Computed values

GGA-PBEsol run on (11-20) rhombohedral Pt-Ag-Bi compound PtAgBi6 surface (R-3, #148), 10.5-Å-thick slab finished: mean distance to the nearest neighbour = 2.819 Å, distance between the film's outermost nuclei = 9.849 Å, shortest distance between two atoms = 2.716 Å
r²SCAN run on (1 1 0) tetragonal Au-Cu compound Au5Cu surface (P4/mmm, #123), 4.0-Å-thick slab finished: mean distance to the nearest neighbour = 2.743 Å, distance between the film's outermost nuclei = 2.068 Å, shortest distance between two atoms = 2.602 Å
r²SCAN run on (0 1 0) monoclinic B4PAs2Sb surface (Cm, #8), 3.4-Å-thick slab finished: mean distance to the nearest neighbour = 1.943 Å, distance between the film's outermost nuclei = 2.807 Å, shortest distance between two atoms = 1.840 Å
r²SCAN run on hexagonal Sc3NiGa3Ge2 (scandium nickel gallium germanide) (P-62m, #189), (10-10) slab, 22.9-Å-thick slab finished: mean distance to the nearest neighbour = 2.578 Å, distance between the film's outermost nuclei = 21.55 Å, shortest distance between two atoms = 2.439 Å
r²SCAN run on (0 1 0) orthorhombic Ti-Pt compound Ti2Pt3 surface (Cmcm, #63), 7.1-Å-thick slab finished: mean distance to the nearest neighbour = 2.599 Å, distance between the film's outermost nuclei = 4.644 Å, shortest distance between two atoms = 2.578 Å
r²SCAN run on LaAuZn2 (Cmcm), (001) surface, 13.5 Å film finished: mean distance to the nearest neighbour = 2.717 Å, distance between the film's outermost nuclei = 12.49 Å, shortest distance between two atoms = 2.512 Å
r²SCAN run on tetragonal Ni5Zn2As (nickel zinc arsenide) (I4/mmm, #139), (1 0 0) slab, 7.2-Å-thick slab finished: mean distance to the nearest neighbour = 2.395 Å, distance between the film's outermost nuclei = 5.691 Å, shortest distance between two atoms = 2.293 Å
r²SCAN run on (1 0 1) tetragonal Ba-Ca-Zn compound BaCaZn surface (P4/nmm, #129), 11.1-Å-thick slab finished: mean distance to the nearest neighbour = 3.217 Å, distance between the film's outermost nuclei = 9.847 Å, shortest distance between two atoms = 2.969 Å
HSE06 run on tetragonal K3InBr4 (potassium indium bromide) (I4/mmm, #139), (1 0 0) slab, 9.8-Å-thick slab finished: mean distance to the nearest neighbour = 3.285 Å, distance between the film's outermost nuclei = 6.734 Å, shortest distance between two atoms = 3.244 Å
r²SCAN run on Y6GaAs2 (P-62m), (10-10) surface, 20.3 Å film finished: mean distance to the nearest neighbour = 2.975 Å, distance between the film's outermost nuclei = 18.67 Å, shortest distance between two atoms = 2.845 Å
GGA-PBEsol run on (1 0 0) orthorhombic Mg-In-Bi compound Mg2In5Bi surface (Pbam, #55), 13.6-Å-thick slab finished: mean distance to the nearest neighbour = 3.080 Å, distance between the film's outermost nuclei = 12.41 Å, shortest distance between two atoms = 2.993 Å
GGA-PBEsol run on (0 0 1) wolframite-type magnesium wolframate surface, 4.9-Å-thick slab finished: mean distance to the nearest neighbour = 1.811 Å, distance between the film's outermost nuclei = 4.199 Å, shortest distance between two atoms = 1.777 Å